Computed values

Cs2TaF2Br4 (C2/m, #12), neutral fluorine vacancy (V_F), 36-atom supercell, referenced to the pure elements
functional: r²SCAN
formation energy: 6.06 eV

(001) Ti4In2C surface (I4_1/amd, #141), 6.4 Å thin film
functional: GGA-PBEsol
computed band gap: 0.00 eV

Ti2AlN (R3m, #160), neutral native aluminum interstitial (Al_i), 28-atom supercell, referenced to the pure elements
functional: SCAN
remark: doubtful: it includes the strain energy of another functional's geometry
formation energy: 1.88 eV

YGe (Pnma)
functional: HSE
density of states within about 0.4 eV of the Fermi level: 0.369 states/eV per atom

(100) Ba2InTe4 surface (P2_1/m, #11), 7.8 Å thin film
functional: r2SCAN+SOC
density of states within about 0.2 eV of the Fermi level: 0.105 states/eV per atom

InAl3AsSb3 (Pm, #6), neutral indium vacancy (V_In), 32-atom supercell, referenced to the pure elements
functional: r²SCAN
remark: doubtful
formation energy: 2.53 eV

In3Ga2AlP6 (Pm, #6)
functional: PBEsol+D3(BJ)
computed widest gap near the Fermi level: 1.127 eV
computed gap between filled and empty levels: 1.127 eV

K2CuVS4 (Fddd, #70), arsenic-on-sulfur substitution (As_S), on 1 of 16 sublattice sites
functional: MS-PBEl
net spin moment of the cell: 1 μB
largest spin moment on one atom: 0.280 μB

MnPdNiAu (I-4m2, #119), copper-on-nickel substitution (Cu_Ni), on 1 of 8 sublattice sites
functional: GGA-PBEsol
density of states within about 0.4 eV of the Fermi level: 0.855 states/eV per atom
spin polarisation near the Fermi level: 2.19 %
largest spin moment on one atom: 3.757 μB

CaCuAl (I4/mmm, #139), neutral native aluminum interstitial (Al_i), 30-atom supercell, referenced to the pure elements
functional: r2SCAN+rVV10
formation energy: 0.93 eV

molybdenum mononitride (P6_3/mmc, #194), cerium-on-molybdenum substitution (Ce_Mo) (site 1 of 2), on 1 of 16 sublattice sites
functional: BEEF-vdW
density of states within about 0.4 eV of the Fermi level: 0.428 states/eV per atom

(110) HfZr4C5 surface (I4/mmm, #139), 9.3 Å thin film
functional: r2SCAN+SOC
work function: 3.96 eV

RhAl3S6 (R-3, #148)
functional: GGA-PBEsol
hole mass (harmonic mean over directions): 2.476 m_e
shear modulus (Hill average): 50.74 GPa
Young's modulus (Hill average): 126.4 GPa
elastic constant C11: 166.9 GPa
elastic constant C12: 47.54 GPa

(001) Ba4InO surface (I4_1/a, #88), 13.5 Å thin film
functional: GGA-PBEsol
surface energy: 0.37 J/m²

Hf3Cu2Zn3 (P-62m, #189), neutral copper-on-zinc antisite (Cu_Zn), 24-atom supercell, referenced to the pure elements
functional: GGA-PBEsol
formation energy: 0.23 eV

Pd5Al2 (C2/c)
functional: HSE
density of states within about 0.4 eV of the Fermi level: 0.291 states/eV per atom

TaTiCo4Al10 (C2/m, #12)
functional: SevenNet-0 (machine-learned potential)
shear modulus (Hill average): 46.33 GPa
Young's modulus (Hill average): 126.9 GPa
highest zone-centre vibration of the computed cell: 409.1 cm⁻¹
Poisson's ratio (Hill average): 0.369
longitudinal speed of sound in a polycrystal: 6.404 km/s
transverse speed of sound in a polycrystal: 2.916 km/s

(11-20) BaMgBiH surface (P3m1, #156), 4.8 Å thin film
functional: GGA-PBEsol
ionization energy: 3.59 eV

Na2H4NiSe2O10 (P-1, #2), nitrogen-on-oxygen substitution (N_O) (site 4 of 5), on 1 of 20 sublattice sites
functional: r²SCAN
substitution energy: 4.70 eV

β-Mn3Al9Si
functional: r2SCAN+rVV10
remark: doubtful: the moment doesn't fit the electron count, so bands are partly filled on this k-mesh
largest spin moment on one atom: 1.962 μB

Sr2Ni3AuSb4 (C222, #21), silicon-on-antimony substitution (Si_Sb) (site 1 of 3), on 1 of 12 sublattice sites
functional: PBEsol+DMFT
largest lasting moment of a d shell in the paramagnet: 0.229 μB
largest instantaneous moment of a d shell: 0.977 μB

SnGe4S2Te3 (R3m), (11-20) surface, 8.1 Å film
functional: SOGGA
ionization energy: 4.75 eV

Y3Pd2Zn (P-3m1, #164), neutral yttrium vacancy (V_Y) (next to 4 Pd and 4 Zn), 36-atom simulation cell
functional: r²SCAN
mean outward shift of the defect site's first shell of neighbours: 0.390 Å
largest shift of a host atom: 0.441 Å

Co2AlSi (Fm-3m)
functional: HSE
density of states within about 0.4 eV of the Fermi level: 0.216 states/eV per atom
spin polarisation near the Fermi level: 23.04 %
largest spin moment on one atom: 0.936 μB

PtSSe (Cm)
functional: HSE06+D3
computed band gap: 0.55 eV

Ti3ZnC2 (P6_3/mmc, #194), neutral carbon vacancy (V_C), 48-atom simulation cell
functional: GGA-PBEsol
density of states within about 0.4 eV of the Fermi level: 0.551 states/eV per atom

(11-20) ScNbN2 surface (P6_3/mmc, #194), 7.6 Å thin film
functional: GGA-PBEsol
computed band gap: 0.00 eV

Zn3In2Ge3N8 (Pm, #6), arsenic-on-nitrogen substitution (As_N) (site 2 of 8), on 1 of 16 sublattice sites
functional: GW (G0W0@r2SCAN)
computed widest gap near the Fermi level: 1.065 eV
computed gap between filled and empty levels: 1.065 eV

ZrTi4S10 (P-3m1, #164), selenium-on-sulfur substitution (Se_S) (site 3 of 5), on 1 of 30 sublattice sites
functional: optB88-vdW
computed gap between filled and empty levels: 0.025 eV

Y2VIr3 (R-3m)
functional: r²SCAN
lattice constant a: 5.568 Å
lattice constant c: 11.91 Å
density: 12.54 g/cm³
mean distance to the nearest neighbour: 2.682 Å
mean distance from Ir to its 12 nearest neighbours: 2.899 Å

Zr2PbO2 (I4/mmm, #139)
functional: r²SCAN
lattice constant a: 3.691 Å
lattice constant c: 11.97 Å

(11-20) Mn2AuN surface (R-3m, #166), 8.6 Å thin film
functional: WC
work function: 4.18 eV